Simulation summary

transition-state theory on rev-vdW-DF2//r²SCAN+rVV10 gives (2,4-dimethylpentadienyl)(ethylcyclopentadienyl)ruthenium adsorbed on a full inhibitor layer of bis(dimethylamino)dimethylsilane (bound by SiMe2(NMe2)2 + H* → SiC4H12N* + C2H7N; 2.1 per nm²), less one molecule per cell, on amorphous SiO2 with 4.1 OH per nm² (1.45 nm² cell) (remark: not checked against measurements; one patch of a glass that a learned potential made; the reference layer relaxed to a lower form; the slab has a lower form; with estimated vibrations) an Arrhenius activation energy of molecular desorption at 250 °C of 0.69 eV, a base-10 logarithm of the rate constant for desorption of the intact molecule in s⁻¹ at 150 °C of 10.6 and a base-10 logarithm of the rate constant for desorption of the intact molecule in s⁻¹ at 250 °C of 12.2.
LC-ωPBE-D3(BJ)/SMD//B3LYP-D4 gives the cleavage of the Zn–O bond of the Zn(OH)(H2O)2–OIn(OH)2(H2O) cluster by HCl in aqueous solution (model of In, Ga, Zn or Sn oxide, e.g. IGZO or ITO) (3 further explicit waters, etchant at 1 mol/L, its parts already together, a path on which the metal first binds the new group) (remark: this method missed its lab check; the change with temperature is unreliable; the metal has fewer neighbors than in many solids, so may react far more easily than its film; the metal may hold too few waters; ωB97M-V's barriers on metals are below measured ones; forms with a further bridge, which can be much lower, were left out) a base-10 logarithm of the per-bond Eyring rate in s⁻¹ at 80 °C and a pre-associated etchant concentration of 1 mol L⁻¹ of 8.4.
PBE0-D3(BJ) gives gaseous GaH2(OEt) an electric dipole moment of 1.10 D, an E_HOMO of -7.87 eV, a calculated HOMO–LUMO gap of 6.62 eV, an E_ZPE of 219.6 kJ mol⁻¹, a standard-state entropy at 298 K of 337 J/(mol K) and a harmonic vibrational frequency of the most intense IR band of 1145 cm-1.
HSEsol predicts that a Li substitutional on Zn next to a Sn substitutional on Ga (Li(Zn)–Sn(Ga)) in InGaZnO4 [P2/m] (with its cations ordered, in its lowest form at each charge) (remark: not checked against measurements) has a (0/+) charge transition level above the VBM of 0.12 eV, a pressure coefficient of the (+1/0) transition level relative to the valence band maximum of -18 meV/GPa and a pressure derivative of the (+1/0) level depth below the conduction-band minimum of 41 meV/GPa.
a collision-limit estimate on CCSD(T)//PBE0-D3(BJ) gives the gas-phase reaction AlBr3(OH2) → AlBr3 + H2O (remark: not checked against measurements) a log10 of an upper bound on the high-pressure rate constant in s⁻¹ at 200 °C of 5.2, a log10 of an upper bound on the high-pressure rate constant in s⁻¹ at 300 °C of 7.2 and a log10 of an upper bound on the high-pressure rate constant in s⁻¹ at 400 °C of 8.5.
r²SCAN+rVV10//rev-vdW-DF2 predicts that solid Hf(C5H4SiMe3)(C7H7) (C5H4SiMe3 has SMILES C[Si](C)(C)c1cc[cH-]c1, C7H7 has SMILES C1=CC=C[CH-]C=C1) (molecular crystal, space group P21/c, 4 formula units per primitive cell, hypothetical packing copied from the Zr analogue) (remark: the same calculation in rev-vdW-DF2 missed its lab check on differences between like compounds; melting and decomposition are ignored) has a decadic logarithm of the saturation pressure p_sat in Pa at 25 °C of -3.6, a decadic logarithm of the saturation pressure p_sat in Pa at 75 °C of -0.7, a decadic logarithm of the saturation pressure p_sat in Pa at 125 °C of 1.5, a decadic logarithm of the saturation pressure p_sat in Pa at 175 °C of 3.1 and a temperature giving 1 Torr saturation vapor pressure over the solid of 417 K.
optB88-vdW//r²SCAN+rVV10 predicts that the reaction N-H* + Ru(C6H6)(chd) → N-Ru(C6H6)(chd·H)* (Ru(C6H6)(chd) = (benzene)(1,3-cyclohexadiene)ruthenium) at a full inhibitor layer of acetylacetone (enol) (bound by Hacac + NH2* → C5H7O2* + NH3; 3.4 per nm²) on amorphous Si3N4 with 4.3 NH2 and 4.3 NH per nm² (1.16 nm² cell) (remark: not checked against measurements; from a constrained structure, not a true saddle; its edge-sharing tetrahedra may be unusually reactive; one patch of a glass that a learned potential made; the slab has a lower form) has a saddle-point energy relative to the isolated reactants of 5.28 eV, a surface reaction barrier starting from the adsorbed state of 6.04 eV and a transition-state destabilization by the inhibitor (positive if raised), inhibited minus uninhibited surface at their respective best sites of 4.69 eV.
rev-vdW-DF2//r²SCAN+rVV10 gives EtCOOH adsorbed on Si(100)-(2×1), with one OH and one H on each dimer, and every OH on the same side of the row (coverage 0.85 per nm², intact) (remark: not checked against measurements; at best metastable, as a reacted form is lower in r2SCAN+rVV10) a binding energy to the surface (negative if bound) of -0.76 eV.
HSE gives a vacancy of As next to a vacancy of In in CuAu-I ordered InGaAs2 [P-4m2] (an ordered alloy, in its lowest form at each charge) (remark: not checked against measurements) a relaxation volume in charge state +1 with the Fermi level at the valence band maximum of -4.4 Å^3, a charge-state +1 relaxation volume, Fermi level pinned to the conduction band edge of 12.2 Å^3, a sensitivity of the defect formation energy to biaxial tensile strain in the (001) plane, charge state +1, electron chemical potential at the VBM of 48 meV/%, a formation energy change per unit tensile strain under uniaxial stress along [100] (tetragonal axes), lowest value over orientations, q = +1, EF at the valence band maximum of 19 meV/% and a strain coefficient of the formation energy (tension positive) for uniaxial loading along [100] of the tetragonal cell with free lateral relaxation, most positive over orientations, charge +1, Fermi level at EV of 28 meV/%.
transition-state theory on rev-vdW-DF2//r²SCAN+rVV10 (no better than guessing on published processes) gives the initial uptake of dicarbonyl(methylcyclopentadienyl)(nitrosyl)molybdenum after the inhibitor acetic acid (100 Pa; a layer with a one-molecule gap in each cell wherever it stays) on W(110) (bare) against a-Si3N4 terminated by NH2 at 4.3 per nm² and NH at 4.3 per nm² (precursor at 10 Pa) (remark: this method missed its lab check on sticking probabilities; first steps on ideal surfaces, not a film's selectivity; one patch of a glass that a learned potential made; the limits are for a further step that takes 1 s or no time; the slab has a lower form; this approach missed its lab check on selectivity; uptake on W(110) is rough) a lower limit of the common logarithm of the W(110)-to-Si3N4 uptake-rate ratio at 150 °C of -14.6, a lower limit of the common logarithm of the W(110)-to-Si3N4 uptake-rate ratio at 250 °C of -12.6, a lower limit of the common logarithm of the W(110)-to-Si3N4 uptake-rate ratio at 350 °C of -11.2, a maximum log10 ratio of uptake rates, W(110) over Si3N4, at 150 °C (upper bound) of -9.4, a maximum log10 ratio of uptake rates, W(110) over Si3N4, at 250 °C (upper bound) of -8.4 and a maximum log10 ratio of uptake rates, W(110) over Si3N4, at 350 °C (upper bound) of -7.7.
HSE gives wz-GaN containing compensating V_cation (4.17% of cation sites) and V_N (4.17% of N sites) (stress-free, Ga46N46 cell) (remark: not checked against measurements) a c-axis longitudinal acoustic velocity with piezoelectric stiffening of 7.58 km s⁻¹.
ωB97M-V//ωB97X-D3(BJ) predicts that gaseous RuI3 (name: ruthenium triiodide) has a ground-state spin multiplicity (2S + 1) of 4.
r²SCAN + T-matrix and Boltzmann transport predicts that a Na substitutional on Si (Na(Si)) in 3C-SiC [F-43m] (neutral, 3 unpaired electrons, 1e20 defects/cm³) (remark: this method missed its lab check; leaves out scattering by the defect's spin or reorientation; the change in the bonds probably reaches beyond the atoms calculated) has an avg. phonon-defect scattering rate (ΔIFC only, f = 2 THz) of 0.54 ns⁻¹, an avg. phonon-defect scattering rate (ΔIFC only, f = 3 THz) of 3.9 ns⁻¹, an avg. phonon-defect scattering rate (ΔIFC only, f = 4 THz) of 36 ns⁻¹, an avg. phonon-defect scattering rate (ΔIFC only, f = 6 THz) of 110 ns⁻¹, an avg. phonon-defect scattering rate (ΔIFC only, f = 8 THz) of 120 ns⁻¹ and an avg. phonon-defect scattering rate (ΔIFC only, f = 12 THz) of 110 ns⁻¹.
rev-vdW-DF2 gives CH3C(CH3)NC(CH3)O adsorbed on Cu(111) a shortest C-Cu distance (adsorbate C, surface Cu) of 2.08 angstrom, a shortest N-Cu distance (adsorbate N, surface Cu) of 2.08 angstrom, a shortest O-Cu distance (adsorbate O, surface Cu) of 2.01 angstrom, a d_max(C-C) within the adsorbate of 1.53 angstrom, a longest intra-adsorbate C-N bond length of 1.46 angstrom and a length of the C–O bond in the adsorbed state of 1.27 angstrom.
ωB97M-V/SMD//B3LYP-D4 with 12 explicit outer waters gives the reaction [Ga(C2H6O7P2)(OH)(H2O)3](aq) ⇌ [Ga(C2H5O7P2)(OH)(H2O)2]⁻(aq) + H2O + H⁺(aq) (ligand, in any protonation state: 1-hydroxyethane-1,1-diphosphonate) (remark: this method missed its lab check; the method's mean absolute error on like measurements is 1.6 log units) an acidity constant pK_a at 25 °C of 6.2 and a standard-state reaction Gibbs free energy (25 °C) of 35.6 kJ mol⁻¹.
PW6B95-D3(BJ)//ωB97X-D3(BJ) predicts that the reactant complex of the gas-phase reaction NH3 + Si(OH)3(Si(OH)3) → SiH(OH)3 + Si(OH)3(NH2) (singlet; second reactant: a molecular model of an oxygen vacancy, which is an Si-Si bond; surface modeled: silica) (remark: not checked against measurements) has a 298 K enthalpy referenced to the isolated reactants of -38.1 kJ mol⁻¹.